1. hydroxylated monoclinic ZrO2(-111) with 4.5 bridging OH per nm², ordered monolayer of the silanetriol C4H12O3Si (O-H* + R-Si(OH)3 → O-Si(OH)2R* + H2O, R = butyl), 2.25 molecules/nm², 1 per cell: rev-vdW-DF2 (remark: this kind of calculation missed its lab check; such tilts were far too large; the silanes aren't cross-linked; protons moved, so the layer isn't quite the equation's product; includes a rearrangement of the surface) tilt of the tails from the surface normal 74 degrees
2. bare tetragonal SrTiO3(001), TiO2-ended, ordered monolayer of the phosphonic acid C8H19O3P (R-PO(OH)2 → RPO3H* + H*, R = octyl, H* on a surface anion), 3.3 molecules/nm², 1 per cell: rev-vdW-DF2 (remark: this kind of calculation missed its lab check; such tilts were far too large) tilt of the tails from the surface normal 56 degrees